{"formula": "MoCaNa2O4", "sg": "Pmn21", "xc": "r²SCAN", "E_form [eV atom⁻¹]": -2.18}